silicon monoselenide (SiSe) (Cmc2_1), temperature: 750 by r²SCAN+rVV10 → lattice thermal conductivity κ_L in the c direction at 750 K from the phonon BTE with the r2SCAN functional 4.65 W/m·K